First-principles data

[DFT-PBEsol] Mg1 Pb4 Se2 Te3 in No. 160: lattice constant a = 4.375 Å, lattice constant c = 53.88 Å, density = 7.776 g/cm³, mean distance to the nearest neighbour = 3.046 Å
[DFT-r2SCAN] Cu2 Pd1 in No. 227: volume = 12.6 Å³ per atom
[DFT-r2SCAN] BaAs2Bi in C2/m (remark: without LO-TO splitting): highest zone-center phonon = 230 cm⁻¹
[DFT-PBEsol] In2 P1 Sb1 in No. 26: bulk modulus = 53 GPa